First-principles data

CuAlTe2 [P3m1] by DFT (LDA) -> ΔE_f -0.2 eV/atom